Calculated properties

HSE predicts that NiAg7Al8 (space group Pm-3m) has a volume of 16 Å³ per atom.
LAK predicts that B4C2SeS (space group I-4, tetragonal) has a volume of 9 Å³ per atom.
MACE-MPA-0 (machine-learned potential) gives LaYP2 (space group R-3m, rhombohedral) a volume of 25 Å³ per atom.
r²SCAN gives Sc2Hf2Zr (space group R-3m, rhombohedral) a volume of 23 Å³ per atom.
PET-OMat-S (machine-learned potential) predicts that Ba3SrSi6 (space group Amm2, orthorhombic) has a volume of 27 Å³ per atom.
GGA-PBEsol predicts that CrFe4Al6 (space group Immm, orthorhombic) has a volume of 13 Å³ per atom.
HSE predicts that Ba4Cu4TeSSe4 (space group P-1, triclinic) has a volume of 26 Å³ per atom.
r²SCAN+D3(BJ) gives Ta2WTeS5 (space group Cm, monoclinic) a volume of 21 Å³ per atom.
r²SCAN gives K2CdCl2Br2 (space group I4/mmm) a volume of 32 Å³ per atom.
GGA-PBEsol predicts that Cd2SnGeAs4 (space group I-42m) has a volume of 26 Å³ per atom.
MACE-MPA-0 (machine-learned potential) gives Ba2SrReO6 (space group C2/m, monoclinic) a volume of 16 Å³ per atom.
SevenNet-l3i5+D3(BJ) (machine-learned potential) predicts that calcium hafnate (space group R-3, rhombohedral) has a volume of 14 Å³ per atom.
DFT-LDA predicts that CsRbNaYCl6 (space group F-43m, cubic) has a volume of 28 Å³ per atom.
GGA-PBEsol gives LaScTiIr2 (space group I-4m2) a volume of 20 Å³ per atom.
GGA-PBEsol predicts that Ba2Sr4TiO8 (space group I4/mmm, tetragonal) has a volume of 18 Å³ per atom.
GGA-PBEsol predicts that TiV2Ir (space group F-43m, cubic) has a volume of 14 Å³ per atom.